With MACE-MPA-0 (machine-learned potential), we obtain for the Co-Pt-Cu-Al compound CoPtCuAl6 in P4mm, no. 99 an elastic constant C44 of 46.11 GPa, a Poisson's ratio (Hill average) of 0.308, a longitudinal speed of sound in a polycrystal of 5.925 km/s, a transverse speed of sound in a polycrystal of 3.121 km/s and an elastic Debye temperature of 410.5 K.
Calculations on the Ta-Nb-Co-Mo compound TaNbCo4Mo2 in P-4m2, no. 115 with DFT-PBEsol yield a density of states within about 0.2 eV of the Fermi level of 1.308 states/eV per atom.
Calculations on BiTaO4 in Cmcm with DFT-PBEsol yield a formation energy of -2.11 eV per atom.
With BLYP, we obtain for the hafnium gallium sulfide Hf4GaS8 in F-43m, no. 216 a Poisson's ratio (Hill average) of 0.288, a longitudinal speed of sound in a polycrystal of 3.377 km/s, a transverse speed of sound in a polycrystal of 1.843 km/s and an elastic Debye temperature of 210.3 K.
Calculations on the Rh-Cu-Ni-Al compound Rh2CuNiAl2 in Cmcm, no. 63 with DFT-HSE06 yield a calculated band gap of 0.00 eV.
With DFT-r2SCAN, we obtain for Cu3SbTe4 in Pmm2, no. 25 (Aem2 ordering) a calculated band gap of 0.00 eV.
Calculations on ordered ZrSe1.2Te0.8 in P-3m1, no. 164 with DFT-r2SCAN yield a density of states within about 0.4 eV of the Fermi level of 0.232 states/eV per atom.
With MACE-MPA-0 (machine-learned potential), we obtain for HgMg2S2Se in P3m1, no. 156 a shear modulus (Hill average) of 14.45 GPa, a Young's modulus (Hill average) of 39.50 GPa, an elastic constant C11 of 75.09 GPa, an elastic constant C12 of 38.57 GPa, an elastic constant C13 of 34.84 GPa and an elastic constant C33 of 78.17 GPa.
With DFT (LDA), we obtain for Ba2CoB2O6 in R-3m, no. 166 (under biaxial strain of +1.2% in the (0001) plane) a spin polarisation near the Fermi level of -99.90 % and a largest spin moment on one atom of 2.517 μB.
Calculations on Ag2ZnSiSe2Te2 in C2 (on the lattice of Ag2CdSiSe2Te2) with HSEsol yield a calculated smallest direct gap of 0.917 eV.
With HSE06+D3, we obtain for fcc Ar in Fm-3m a calculated smallest direct gap of 10.20 eV and an energy relative to the hcp structure of 0.17 meV/atom. In the lab, it shows a band gap of 14.2 eV (fcc).
With sX-LDA, we obtain for the lutetium copper oxide LuCuO3 in Pbcm, no. 57 (+2.25% shear, axes [010] and [001]) a calculated smallest direct gap of 2.930 eV and a median energy of the optical transitions of 5.435 eV.
Calculations on the Fe-Co-Pd compound Fe2CoPd3 in P2/m, no. 10 with EAM (force field) yield a lowest optical phonon at the zone centre (negative if imaginary) of 72.43 cm⁻¹.
With DFT-PBEsol, we obtain for Cu4Cd2Ge2SeSTe6 in Cm, no. 8 (under biaxial strain of +1.5% in the (001) plane) a volume of 26.5 Å³ per atom.
Calculations on the Fe-Co-Cu compound Fe2Co9Cu in P4/mmm, no. 123 with PET-OMat-S (machine-learned potential) (remark: without LO-TO splitting) yield a highest zone-center phonon frequency of 271 cm⁻¹.
Calculations on PdRu6 in R-3m with DFT-PBEsol (remark: without LO-TO splitting) yield a highest zone-center phonon frequency of 239 cm⁻¹.